Computed values

rev-vdW-DF2 run on CH3CCHCCH on Mo(321) (remark: this method missed its lab check) finished: formation energy (against CH4(g) and H2(g)) = 2.85 eV